DFT results

reaction [In(H₂O)₆]³⁺ + C₂H₃O₃⁻ ⇌ [In(C₂H₃O₃)(H₂O)₄]²⁺ + 2 H₂O in aqueous solution, ligand, in any protonation state: glycolate by LC-ωPBE-D3(BJ)/SMD//B3LYP-D4 with no outer waters (remark: the same calculation in ωB97M-V/SMD missed its lab check; the method's mean absolute error on like measurements is 8.8 log units) -> decadic logarithm of the complexation constant at 25 °C 10.4
bare C54-TiSi₂(001) surface relative to amorphous SiO₂ (OH density 4.1 nm⁻²), initial uptake of MoCl5 after the inhibitor butanal (100 Pa; a full layer wherever it stays), precursor at 10 Pa by transition-state theory on rev-vdW-DF2//r2SCAN+rVV10 (no better than guessing on published processes) (remark: this method missed its lab check on sticking probabilities; first steps on ideal surfaces, not a film's selectivity; one patch of a glass that a learned potential made; the slab has a lower form; this approach missed its lab check on selectivity) -> decades of uptake selectivity, TiSi₂(001) over SiO₂, at 250 °C 2.0
amorphous InGaZnO₄, Zn atom (bonded to 5 O at 2.02 to 2.18 Å), defect-free, quenched sample 5 by LAK on r2SCAN geometries (remark: such values missed their lab check; a learned potential made the glass) -> nuclear quadrupole coupling constant C_Q of ⁶⁷Zn 21.2 MHz
amorphous Si₃N₄ substrate (NH₂ density 4.3/nm², NH density 4.3/nm²) after HF-eliminating chemisorption of the MoOF₄ precursor on N-H* to give N-MoOF₃*, reaction MoOF3* + H2 → MoHF3(OH)*, 1.16 nm² cell, gas at 10 Pa by transition-state theory on rev-vdW-DF2//r2SCAN+rVV10 (remark: not checked against measurements; its edge-sharing tetrahedra may be unusually reactive; one patch of a glass that a learned potential made; the slab has a lower form; with estimated vibrations) -> log10 of the surface reaction rate constant relative to the adsorbed state, k in s⁻¹, T = 250 °C -9.6
aqueous protolytic equilibrium [Ga(C₅H₇O₂)(H₂O)₄]²⁺ ⇄ [Ga(C₅H₇O₂)(OH)(H₂O)₃]⁺ + H⁺, ligand, in any protonation state: acetylacetonate by r2SCAN-D4/SMD//B3LYP-D4 with no outer waters and a literature proton hydration energy (remark: the same calculation in ωB97M-V/SMD missed its lab check; the method's mean absolute error on like measurements is 4.0 log units) -> acidity constant pK_a at 25 °C -0.3
monoclinic HfO2 [P21/c], Si on Hf's site next to Sn on Hf's site, charge -2, atom: Sn with 7 O at 2.12 to 2.56 Å, part of the defect by HSE06 ΔSCF on r2SCAN geometries (remark: such values missed their lab check, which had only other elements) -> Sn 3d BE shift referenced to the tin-on-hafnium defect with charge 0 -1.86 eV
an interstitial O2 molecule in amorphous In-Ga-Zn oxide (In:Ga:Zn = 3:1:2), at a site beside a void where it rests at charge 0 as a triplet O2 molecule, with O bonded to no metal, and O bonded to no metal, Fermi level at the conduction band minimum, against O2 gas by r2SCAN meta-GGA (remark: a learned potential made the glass; not checked against measurements, and a related check on crystals missed; without dispersion; one site in one model) -> energy required to form the defect in charge state 0 0.37 eV, energy required to form the defect in charge state -1 0.28 eV
bilayer of α-In2Se3-type In2S3 (fourfold side up) on α-In2Se3-type In2S3 (fourfold side down) in AbBcA CaBbC stacking, sites lettered from the bottom, anions in capitals by HSE06 on r2SCAN+rVV10 geometries (remark: not checked against measurements) -> calculated bandgap energy 1.95 eV
silicon (Si), N_Si–Oᵢ center, charge -1, C1 symmetry, local vibrational mode: the 3rd highest of 4 by r2SCAN meta-GGA -> mode frequency (harmonic) 702 1/cm, harmonic mode frequency ω (64-site supercell, Brillouin zone sampled at one point) 690 1/cm, localised-mode wavenumber in the harmonic approximation for ¹⁵N rather than ¹⁴N on the defect's N site 684 1/cm
substitutional S at a lattice site 0.7 Å below the stepped Mo(321) surface by RPBE on rescaled rev-vdW-DF2 geometries (remark: the same calculation in rev-vdW-DF2 missed its lab check on pure metals) -> S_Mo defect formation energy with chemical potentials from gas-phase H₂S minus H₂ for S and the elemental solid for Mo -0.94 eV, E_segr from a like site at 4.0 Å depth to this site (negative if exothermic) -2.78 eV
reactant complex for gas-phase abstraction from SiH(CH₃)₃ by atomic oxygen to give SiH(CH₂)(CH₃)₂ and OH, triplet by ωB97X-D3(BJ) -> scissile C–H bond distance 1.10 Å, C–H Mayer BO (bond cleaved in the reaction) 0.93, separation of the oxygen and hydrogen atoms between which the reaction forms a bond 3.04 Å, MBO(O–H) for the bond formed during the reaction 0.00
the reaction SiH2F* → SiH2* + F* on W(110) by optB88-vdW//rev-vdW-DF2 (remark: the same calculation in rev-vdW-DF2 missed its lab check) -> activation energy from the adsorbed reactant 0.66 eV
Pd₅Cu₅B₂ [F-43m], r2SCAN structure by r2SCAN meta-GGA -> ballistic-limit conductance per cross-sectional area, current crossing the (001) plane 0.314 ×10¹⁵ S/m², ballistic-limit conductance per cross-sectional area, current crossing the (110) plane 0.335 ×10¹⁵ S/m², ballistic-limit conductance per cross-sectional area, current crossing the (111) plane 0.338 ×10¹⁵ S/m²
clean Ru(0001), band of the Ru-S stretch of S bonded to C and three Ru (mixed with the skeletal bend at Ru bonded to 9 Ru and S; skeletal bend at S bonded to C and three Ru; the higher in wavenumber of 2 such; one mode per cell) at the reacting site after the step EtSH → SEt* + H* (EtSH dissociates at a bond to H), 1.0 nm² cell by r2SCAN+rVV10 (remark: not checked against measurements; the product may have lower forms) -> IR intensity per cell from the dynamic dipole normal to the surface 0.0 km/mol
acetylacetone (enol) adsorbed on bare rutile SnO2(110), coverage 0.78 per nm², intact by rev-vdW-DF2//r2SCAN+rVV10 (remark: depends on the slab's thickness; at best metastable, as a reacted form is lower in r2SCAN+rVV10) -> adsorption energy E_ads (negative = exothermic) -1.74 eV
amorphous In-Ga-Zn oxide (In:Ga:Zn = 4:1:1), O atom (of a hydroxyl; neighbours Ga at 1.91 Å (which has 4 O), In at 2.24 Å (6 O); H at 0.969 Å; 0.97 Å from the defect) at interstitial H (charge -1; as a hydroxyl; nearest metals Ga at 2.4 Å, In at 2.6 Å, In at 2.7 Å, In at 2.8 Å and In at 3.2 Å) by r2SCAN meta-GGA (remark: not checked against measurements; a learned potential made the glass; metals trap two of the electrons, and in HSE06 such forms are almost never as stable as charge +1; includes a lasting rearrangement of the glass; without the cell's charged background, about 0.2 eV higher per unit of positive charge; with the core hole its sign may differ) -> O 1s binding energy shift without final-state effects, relative to the O average in the defect-free film 0.96 eV, initial-state ΔBE(O 1s) vs. the same atom without the defect 0.91 eV
the reaction NH3* + F* → NH2* + HF* on Si-terminated PtSi(011) (axes b < a < c) by rev-vdW-DF2 (remark: the saddle is mainly another motion than the bond's breaking) -> transition-state N–H bond length for the bond being broken 1.64 Å, transition-state H–F distance for the bond being formed 0.98 Å, absolute value of the transition-state imaginary frequency, frozen slab 33 1/cm, total net Bader charge of the adsorbed species in the TS geometry -0.78 e, zero-point energy correction to the forward activation energy -0.09 eV
a shorted capacitor of polar (Pca21) Hf0.5Zr0.5O2 (001) between W(111) electrodes, 8 cation planes thick, ordered alloy, bcc W strained to fit the film, abrupt single-domain model, polarization counted from cubic fluorite, planes counted from the interface that the polarization points away from by r2SCAN+rVV10 (remark: not checked against measurements; the electrode is strained by up to 6.7%) -> average atoms-in-molecules (AIM) charge per cation in cation layer 1 2.57 e, average atoms-in-molecules (AIM) charge per cation in cation layer 2 2.67 e, average atoms-in-molecules (AIM) charge per cation in cation layer 3 2.67 e, average atoms-in-molecules (AIM) charge per cation in cation layer 4 2.67 e, average atoms-in-molecules (AIM) charge per cation in cation layer 5 2.67 e, average atoms-in-molecules (AIM) charge per cation in cation layer 6 2.67 e
alpha-quartz silica, vanadium replacing silicon, net spin 1 μB at charge 0 and 2 μB at charge -1 by HISS (remark: such values missed their lab check) -> photon energy of vertical emission on electron capture at charge 0, if radiative 2.32 eV, vertical optical transition energy for electron ionization at q = -1 5.14 eV, vertical optical emission energy, defect to valence band, charge -1 before capture 3.83 eV, optical ionization energy (vertical) for hole detrapping from charge 0 6.65 eV
amorphous mixed oxide of indium, gallium and zinc in the atomic proportions 1:1:2, O atom (bonded to 1 Ga and 2 Zn; 3.20 Å from the defect) at an O vacancy (charge 0; the missing O was bonded to 1 In, 1 Ga and 2 Zn; nearest metals Ga at 1.7 Å, Zn at 1.7 Å, In at 1.8 Å, Zn at 2.3 Å and In at 3.4 Å) by HSE06 on r2SCAN geometries (remark: such values missed their lab check; a learned potential made the glass) -> ¹⁷O quadrupole coupling C_Q (eQV_zz/h) 4.45 MHz
amorphous mixed oxide of indium, gallium and zinc in the atomic proportions 5:1:3, O atom (bonded to 3 In and 1 Zn at 2.06 to 2.27 Å), defect-free, quenched sample 3 by r2SCAN with semicore states (remark: such values missed their lab check; a learned potential made the glass) -> ¹⁷O quadrupole coupling C_Q (eQV_zz/h) 2.51 MHz
coincidence interface of B20 CoSi(001) with bcc Ta(110), matched at 6:15 surface cells, rotated by 1°, Ta strained by 2.7% and -3.2% by RPBE (remark: the same calculation in r2SCAN missed its lab check; an idealized interface; the interface was relaxed in a higher electronic state; its electronic or magnetic state is unsure) -> thermodynamic work of adhesion 3.34 J/m^2
dissociative electron attachment to gas-phase TiFCl₂ yielding TiFCl⁻ + Cl by B2GP-PLYP-D3(BJ)//ωB97X-D3(BJ) (remark: not checked against measurements; a ground state's spin is unsure; spin-contaminated) -> 0 K thermochemical threshold energy 3.58 eV
hexagonal lanthana [P-3m1], Hᵢ–Hᵢ center, in its lowest form at each charge by r2SCAN meta-GGA (remark: not checked against measurements) -> lowest of the three principal elastic dipole components, charge +2, Fermi level pinned to the VBM (positive = lattice dilation) 8.4 eV, middle eigenvalue of the elastic dipole tensor, charge state +2, E_F at the valence band maximum (positive for lattice expansion) 11.1 eV, largest eigenvalue of the defect force-dipole tensor at charge +2, with the Fermi level at the valence band edge (positive when the defect expands the lattice) 16.1 eV
the reaction Ti(NH3)Cl3* → TiCl3* + NH3* on N/Ti-terminated TiN(100) by r2SCAN+rVV10//rev-vdW-DF2 (remark: the same calculation in rev-vdW-DF2 missed its lab check) -> activation energy from the adsorbed reactant 0.72 eV
hydroxylated monoclinic ZrO₂(-111) surface (4.5 bridging OH/nm²), C atom (in C2F3O2; bonded to 3 F and C) of the adsorbed product of the step OH* + CF3COOH → O2CCF3* + H2O, coverage 0.75 per nm² by HSE06 ΔSCF on r2SCAN+rVV10 geometries (remark: not checked against measurements; the product may have lower forms) -> C 1s CLS vs. the C site with 3 F and one C as bonded neighbors in gas-phase CF₃COOH -1.77 eV
the reaction NH3* + F* → NH2* + HF* on Ir(111) by harmonic transition-state theory on optB88-vdW//rev-vdW-DF2 (remark: the same calculation in rev-vdW-DF2 missed its lab check on barriers) -> log10 of the site-normalized backward rate constant in s⁻¹ at unit coverages, 300 °C 8.9
(10-14) surface of MgCl₂, reaction Mg(NH2)2* → Mg vacancy + Mg(NH2)2(g) at a top Mg atom (originally bonded to 5 Cl), 1.56 nm² cell by RPBE//r2SCAN+rVV10 (remark: not checked against measurements) -> energy to desorb the etch product 3.05 eV
Ni-substituting Si at the [001] symmetric tilt Σ5 (310) grain boundary in CsCl-type NiAl, one solute atom per 0.78 nm² by RPBE (remark: not checked against measurements; the solute relaxes over 1 Å off that site) -> E_seg,min (from a substitutional site in bulk NiAl, negative if bound) -1.38 eV
Si-H bond breaking by aqueous HF₂⁻ etchant on silicon (SiH₂(SiH₃)-H cluster model), 3 further explicit waters, etchant at 1 mol/L, associative path by LC-ωPBE-D3(BJ)/SMD//B3LYP-D4 (remark: this method missed its lab check; the change with temperature is unreliable) -> log10 of the Eyring rate constant per bond (s⁻¹) at 80 °C and 1 M etchant 0.1
cubic boron arsenide, P_As, neutral, 1e20 defects/cm³ by PBEsol (partly with r2SCAN force constants) + T-matrix and Boltzmann transport (remark: the same calculation in r2SCAN missed its lab check) -> drop in κ_lat at room temperature 80 %, excess thermal resistivity at room temperature 3.1 m K/kW
the reaction SiClN(CH3)2* → SiN(CH3)2* + Cl* on Si/Ti-terminated C54-TiSi2(131) (axes a < b < c) by harmonic transition-state theory on optB88-vdW//rev-vdW-DF2 (remark: the same calculation in rev-vdW-DF2 missed its lab check on barriers; no saddle, as the path falls straight to the products; a reactant or product has no intact minimum) -> log10 of the site-normalized backward rate constant in s⁻¹ at unit coverages, 300 °C 7.4